Crystal & Case & Method & Remark & Quadrupole coupling C_Q of ¹⁷O [MHz] \\
\hline
amorphous InGaZnO$_4$ quenched at 270 K/ps & O atom (bonded to 3 In and 1 Ga at 2.14 to 2.22 Å), defect-free, quenched sample 5 & HSE06 on r2SCAN geometries & such values missed their lab check; a learned potential made the glass; the sign means little, as η is near 1 & -1.45 \\